NH2 + O → NH + OH reaction with all species adsorbed on N/Ti-terminated TiN(100) | RPBE//rev-vdW-DF2 | ETS − EIS, with the reactants adsorbed separately as the initial state: 0.81 eV
amorphous InGaZnO4, Ga atom (bonded to 4 O; 2.81 Å from the defect) at an O vacancy holding one H (charge -1; as H on metal; the missing O was bonded to 2 Ga and 1 Zn; nearest metals Ga at 1.6 Å, Zn at 1.6 Å, Ga at 1.9 Å, Zn at 3.6 Å and Ga at 3.8 Å) | LAK on r2SCAN geometries (remark: such values missed their lab check; a learned potential made the glass; metals trap two of the electrons, and in HSE06 such forms are almost never as stable as charge +1; includes a lasting rearrangement of the glass) | C_Q(⁷¹Ga): -9.4 MHz
adsorbed cyclo-C(CH2CH3)CH2CHCHCHCH on the (0001) surface of ruthenium | r2SCAN+rVV10//rev-vdW-DF2 (remark: the same calculation in rev-vdW-DF2 missed its lab check) | formation energy ΔEf with respect to gaseous CH4 and H2: 5.53 eV
H interstitial in amorphous In-Ga-Zn-O (In:Ga:Zn = 4:2:3), independent structural model 5 with 168 atoms | HISS (remark: a learned potential made the glass; the activation energy is too high, to judge by measurements; the highest saddle's energy is only estimated) | long-range migration enthalpy Em from the ground-state site, q = +1: 1.58 eV
the aqueous cleavage of the Si-C bond of Si(OH)3-CH2SiH3 (a cluster model of SiC or SiCO) by acid hydrolysis with H3O⁺, 2 further explicit waters, etchant at 1 mol/L, dissociative path | LC-ωPBE-D3(BJ)/SMD//B3LYP-D4 (remark: this method missed its lab check; probably too high, as the hydronium must stay beside the bond) | G(reactant complex) − G(separated reactants) at 25 °C: 29.2 kJ mol⁻¹ | G(TS1) − G(separated reactants) for H transfer at 25 °C: 150.8 kJ mol⁻¹ | free energy at 25 °C of the 1st intermediate, before bond scission, taking the separated reactants as zero: 128.6 kJ mol⁻¹ | ΔG(INT2) vs. separated reactants (bond broken, site left vacant, 25 °C): 109.7 kJ mol⁻¹ | Gibbs energy ΔG of transition state 3 (silicon–oxygen bond formation) at 25 °C with respect to the reactants at infinite separation: 127.3 kJ mol⁻¹ | Gibbs free energy of the product complex relative to the separated reactants at 25 °C: -46.3 kJ mol⁻¹
SrTiO3 with the perovskite structure, (110) film at -1% biaxial strain, space group Imm2, pseudocubic axes a ≤ b, single domain at 0 K and fixed strain | r2SCAN+rVV10 with PBEsol's Born charges and ε∞ (remark: this method missed its lab check; a very soft mode makes the permittivity uncertain normal to the film; functionals disagree over twofold along one direction; functionals disagree on whether it's polar; the cell is polar, so this may be a frozen ferroelectric's response; omits the quantum motion that keeps real SrTiO3 non-polar) | lowest principal value of the static dielectric constant κ: 271 | principal static dielectric constant ε2 (ε1 ≤ ε2 ≤ ε3): 880 | static dielectric constant κ along the highest-permittivity principal axis: 1030
OCH3-functionalized α-cristobalite SiO2(101) (4.9 groups nm⁻²), reaction aniline → NHPh* + H* (by N-H scission, opening one of the surface's Si-O bonds), surface cell area 1.63 nm² | ωB97M-V//r2SCAN+rVV10 (remark: r2SCAN+rVV10 missed its lab check on barriers) | ΔE‡ (from the adsorbed state): 2.17 eV | apparent activation energy relative to the separated reactants: 1.53 eV
reaction Mo((CH3)3CN)(NH)* → Mo((CH3)3CNH)N* on Mo/N-terminated β-Mo2N(001) | harmonic transition-state theory on rev-vdW-DF2 (remark: this method missed its lab check on barriers; the program warned about an electronic state) | 200 °C forward rate constant, log10(k/s⁻¹): -14.9 | 300 °C forward rate constant, log10(k/s⁻¹): -10.1 | 400 °C forward rate constant, log10(k/s⁻¹): -6.7
SiH4 on Cl-precovered Mo(110) (5.3 Cl/nm²), supercell area of 1.12 nm² | r2SCAN+rVV10//rev-vdW-DF2 (remark: the same calculation in rev-vdW-DF2 missed its lab check on clean surfaces; the layer rearranges into a higher form than its reference, and a lower one may exist; it may split as it lands; an adsorbed state may be short-lived) | adsorption energy difference from the bare surface (positive if weaker): 0.79 eV
w-Al0.67Sc0.33N(0001) capacitor (Pt(111) electrodes, shorted, V = 0), 8 cation planes thick, ordered alloy with zigzag chains of the rarer cation, fcc Pt strained to fit the film, abrupt single-domain model, with Si in place of all the outermost cations at its top interface | PBEsol on r2SCAN+rVV10 geometries (remark: not checked against measurements; an electrode reconstructed) | shift in the average of the top and bottom electron barriers on switching the polarization from down to up: 0.14 eV | areal energy difference ΔE/A (polarised up minus polarised down): 0.55 J m-2
adsorbate-free W(110) against non-crystalline Si3N4 with 4.3 NH2 and 4.3 NH per square nanometre, initial uptake of (tert-butylimido)tris(dimethylamido)tantalum after the inhibitor (dimethylamino)trimethylsilane (100 Pa; a layer with a one-molecule gap in each cell wherever it stays), under 10 Pa of precursor | transition-state theory on r2SCAN+rVV10 (no better than guessing on published processes) (remark: this method missed its lab check on sticking probabilities; first steps on ideal surfaces, not a film's selectivity; one patch of a glass that a learned potential made; the slab has a lower form; this approach missed its lab check on selectivity; uptake on W(110) is rough) | lg of the substrate-to-substrate uptake rate ratio, W(110) divided by Si3N4, T = 150 °C: 1.1
(Sc, Cl) co-doped anatase TiO2 (2 Sc_Ti + 2 Cl_O in 8 f.u.), lowest-energy configuration found, zero stress, space group P1, axes of the ideal anatase cell with a ≤ b | r2SCAN+rVV10 (remark: not checked against measurements; includes local shifts around the defects) | mean polar off-centring of titanium along the a axis: 0.088 Å | average b-axis polar displacement of titanium atoms: 0.011 Å | mean Ti polar displacement along the c axis: 0.001 Å | ionic polarisation (point-charge model, formal valences): 3.9 μC/cm2
a-Ga-Zn-O (cation ratio Ga:Zn = 5:1), Ga atom (bonded to 5 O; 3.98 Å from the defect) at an O vacancy holding one H (charge +1; as H on metal; the missing O was bonded to 3 Ga; nearest metals Ga at 2.0 Å, Ga at 2.4 Å, Ga at 2.5 Å, Ga at 3.1 Å and Zn at 3.5 Å) | DFT (r2SCAN) (remark: not checked against measurements; a learned potential made the glass; without the cell's charged background, about 0.2 eV higher per unit of positive charge; with the core hole its sign may differ) | Ga 1s binding energy shift in the initial-state approximation, relative to the Ga mean in the pristine film: -0.29 eV | initial-state gallium 1s core-electron binding energy minus that of the same atom without the defect: -0.09 eV
CaPtSb (Pnma), r²SCAN geometry, b < a < c setting | LAK + Boltzmann transport with a constant relaxation time (remark: the same calculation in r2SCAN missed its lab check on Hall coefficients for a constant mean free path; a component's sign depends on the scattering that is assumed; so anisotropic that a polycrystal's value can lie far from the mean) | low-field ordinary Hall constant at 295 K for a field applied along the a direction (positive if hole-like): 8.30 ×10⁻¹⁰ m³/C | low-field Hall coefficient R0 for H ∥ b at T = 295 K: 0.869 ×10⁻¹⁰ m³/C | 295 K low-field ordinary Hall coefficient (B along c, electrons negative, holes positive): 4.58 ×10⁻¹⁰ m³/C | ordinary Hall coefficient R0 in the weak-field limit at 295 K, averaged over directions (negative for electron-like carriers): 4.58 ×10⁻¹⁰ m³/C
(2×1)-reconstructed Si0.5Ge0.5(100) with each dimer atom capped by one H, reaction Si-H* + SiMe3(NMe2) → Si-SiMe3* + HNMe2 (SiMe3(NMe2) = (dimethylamino)trimethylsilane), surface cell area 1.22 nm² | r2SCAN+rVV10 (remark: one random arrangement of the alloy) | dTS(H–N) of the bond formed in the reaction: 1.02 Å | Si-Si separation at the saddle point (bond formed in the reaction): 2.58 Å | dTS(Si–H) of the bond cleaved in the reaction: 2.60 Å | lower bound on the imaginary frequency of the transition state: 77 cm-1
Al (Fm-3m), interstitial H, 108-site supercell | DFT (r2SCAN) | q_Bader(H): -1.17 e | d_min(H-Al): 1.85 Å | number of atoms in the first coordination shell around H: 4 | trace of the relaxation volume tensor: 4.2 Å3 | isotropic elastic dipole P_iso: 2.4 eV
OH* on Al-terminated θ-CuAl2(001), supercell area of 1.46 nm² | optB88-vdW//rev-vdW-DF2 (remark: not checked against measurements; the surface itself rearranges; at best metastable in rev-vdW-DF2; may be far too high, as forms that rebuild the surface were set aside) | ΔEf per adsorbate at 16.4 nm^-2 vs. H2O(g) and H2(g), mean: -1.45 eV
titanium trialuminide (I4/mmm), interstitial F (F_i) diffusion, fastest diffusion direction, in the (001) plane, p(HF) = p(H2) = 1 bar, assuming a dilute solution and no compound formation | r2SCAN + harmonic transition-state theory (remark: not checked against measurements) | log₁₀ of the permeability Φ (atoms m⁻¹ s⁻¹) at 100 °C: -2.7 | log₁₀ of the permeability Φ (atoms m⁻¹ s⁻¹) at 400 °C: 6.3 | log₁₀ of the permeability Φ (atoms m⁻¹ s⁻¹) at 800 °C: 10.6
gas-phase reaction SnMe3(OH) → SnMe3 + OH | a collision-limit estimate on CCSD(T)//PBE0-D3(BJ) (remark: not checked against measurements) | log10(k∞,max/s⁻¹) at 200 °C: -27.1 | log10(k∞,max/s⁻¹) at 300 °C: -19.3 | log10(k∞,max/s⁻¹) at 400 °C: -13.9
the reaction Si2Cl6* → 2 SiCl3* on Si-terminated IrSi(011) (axes b < a < c) | rev-vdW-DF2 (remark: not checked against measurements) | energy of reaction with all species adsorbed separately: -2.55 eV
MgCu2 Laves phase | PBEsol + Boltzmann transport (remark: the same calculation in r2SCAN missed its lab check) | electron mean free path λ at 295 K, from the ρλ product and the phonon-limited resistivity: 18.3 nm | current-weighted electron MFP at 295 K: 20.2 nm
amorphous HfO2 with 6.7 OH per nm², surface Hf atom (bonded to 7 O, and to F of the adsorbate; 4.4 Å below the adsorbate-free surface's top heavy atom; one of 2 alike) beside reacted XeF2 (split into Xe (with no bond to the surface) and 2 × F (on Hf)), coverage 0.84 per nm² | r2SCAN+rVV10 (remark: one small patch, and a learned potential made the glass; other products may be lower) | length of the shortest hafnium–oxygen bond: 1.99 Å | maximum Hf–O bond length: 2.29 Å | interatomic distance of the Hf-F bond (substrate to adsorbate): 2.28 Å
the aqueous cleavage of the Si-O bond of Si(C3H7)(OH)2-OSiH3 (a cluster model of a low-k film or a silane's monolayer) by F⁻, 3 further explicit waters, etchant at 1 mol/L, associative path | PBE0-D3(BJ)/SMD//B3LYP-D4 (remark: this method missed its lab check; the change with temperature is unreliable) | log10 of the pseudo-first-order Eyring rate constant per bond in s⁻¹ at 80 °C and 1 mol/L etchant: 0.6
β-silicon nitride, Al_Si–H_i, charge -1, spin 1/2, about Cs symmetry, nucleus: Al with 4 N at 1.83 to 1.84 Å, part of the defect, 2.59 Å from the atom with the most spin | DD-PBE0 on HSE06 geometries (remark: this charge is never the stable one) | ²⁷Al nuclear quadrupole coupling constant (NQCC): 2.68 MHz | atomic spin population (Voronoi partitioning): -0.002 electrons